Simulation summary

Q: What does rev-vdW-DF2//r2SCAN+rVV10 give for the reaction F(g) → F(surface) on initially bare 4H-SiC(11-20), after adsorbing 22.4 F per nm² (1.07 nm² cell) (remark: r2SCAN+rVV10 missed its lab check on metals; a rebuilt layer, which a real surface needn't reach)?
A: The mean energy of reaction for building up this coverage from zero is -5.16 eV.